Task: estimate the r2SCAN result for Hf$_{6}$VSb$_{2}$ [#189] (strained +1.8% in shear between [1-100] and [0001]).
Answer: average nearest-neighbor distance ⟨d$_{NN}$⟩ 2.816 Å, shortest center-to-vertex distance in the V coordination polyhedron 2.612 Å and longest V–X distance (X = first-shell neighbor) 2.640 Å

Q: What does HSE06 give for Nb$_{2}$MoO$_{8}$ [#35] ([010] axis strained by -3.6%, remaining dimensions unchanged) (remark: doubtful: two programs disagree under PBEsol)?
A: The average nearest-neighbor distance ⟨d$_{NN}$⟩ is 1.812 Å, the shortest center-to-vertex distance in the Nb coordination polyhedron is 1.768 Å and the longest Nb–X distance (X = first-shell neighbor) is 2.185 Å.

Q: What does r²SCAN+rVV10 give for ScGeSbSe$_{4}$ [#160] ((0001) in-plane biaxial strain of +1.6%, no out-of-plane cell relaxation)?
A: The average nearest-neighbor distance ⟨d$_{NN}$⟩ is 2.704 Å, the shortest center-to-vertex distance in the Sb coordination polyhedron is 2.756 Å and the longest Sb–X distance (X = first-shell neighbor) is 3.081 Å.

Q: What does HSE06 give for TlYbSe$_{2}$ [#194] (in the CsYbSe$_{2}$ lattice)?
A: The average nearest-neighbor distance ⟨d$_{NN}$⟩ is 3.039 Å and the Tl-site bond length averaged over the 6 nearest neighbours is 3.530 Å.

Q: What does PBEsol give for Tl$_{2}$LiMnH$_{6}$ [#164] (in the Cs$_{2}$LiMnH$_{6}$ lattice)?
A: The average nearest-neighbor distance ⟨d$_{NN}$⟩ is 1.900 Å and the Tl-site bond length averaged over the 18 nearest neighbours is 3.362 Å.

Q: What does r2SCAN give for Ga3Al5N7P [P3m1] (+2.25% shear strain between [1-100] and [0001])?
A: The average nearest-neighbor distance ⟨d$_{NN}$⟩ is 1.935 Å, the shortest center-to-vertex distance in the Ga coordination polyhedron is 1.949 Å and the longest Ga–X distance (X = first-shell neighbor) is 2.198 Å.

Q: What does PBEsol give for Fe5Tl [P4/mmm] (remark: doubtful)?
A: The average nearest-neighbor distance ⟨d$_{NN}$⟩ is 2.491 Å and the length of lattice vector a is 2.932 Å.

Q: What does r2SCAN give for Hf$_{3}$PdCoAgAl$_{3}$ [#174] (in the Hf$_{3}$PdCoCuAl$_{3}$ lattice)?
A: The average nearest-neighbor distance ⟨d$_{NN}$⟩ is 2.582 Å and the Ag-site bond length averaged over the 6 nearest neighbours is 2.550 Å.

Q: What does r²SCAN+D3(BJ) give for 1T-hafnium ditelluride [#164] (strained +2.25% in shear between [1-100] and [11-20])?
A: The average nearest-neighbor distance ⟨d$_{NN}$⟩ is 2.869 Å, the shortest center-to-vertex distance in the Hf coordination polyhedron is 2.869 Å and the longest Hf–X distance (X = first-shell neighbor) is 2.887 Å.

Task: estimate the HSE06 result for AuRhO$_{2}$ [#166] (strained +5.4% in shear between [1-100] and [0001]).
Answer: average nearest-neighbor distance ⟨d$_{NN}$⟩ 2.042 Å

Task: estimate the r2SCAN result for RaCrF$_{6}$ [#166] (in the RaMoF$_{6}$ lattice).
Answer: average nearest-neighbor distance ⟨d$_{NN}$⟩ 1.979 Å and Cr-site bond length averaged over the 6 nearest neighbours 1.843 Å

Task: estimate the r2SCAN result for Ti$_{2}$S [#194] (in the Hf$_{2}$S lattice).
Answer: average nearest-neighbor distance ⟨d$_{NN}$⟩ 2.614 Å and Ti-site bond length averaged over the 3 nearest neighbours 2.614 Å